[r2SCAN meta-GGA] GaAs (F-43m), As on Ga's site at the As core of the 30° Shockley partial, Burgers vector 1/6⟨112⟩, line along ⟨110⟩, glide plane (111), core structure: glide set, with its core atoms paired along the line, one defect per 16.0 Å of line: nearest-neighbour distance of As in the bulk, charge state +1 = 2.55 Å, Lowdin charge of As, bulk defect in charge state +1 = 0.22 e, Hirshfeld magnetic moment of As in the bulk in charge state +1 = 0.07 Bohr magnetons
[r2SCAN meta-GGA] gallium phosphide (GaP) (F-43m), substitutional As on the P site at the Ga core of the Lomer edge dislocation, Burgers vector 1/2⟨110⟩, line along ⟨110⟩, glide plane (001), core structure: 5/7 ring, one defect per 15.4 Å of line (remark: the crystal between the cell's cores is strongly sheared): nearest-neighbour distance of As in the bulk, charge state 0 = 2.42 Å, Lowdin charge of As, bulk defect in charge state 0 = -0.06 e, defect-induced volume change upon relaxation in the bulk, charge 0 = 4.7 Å3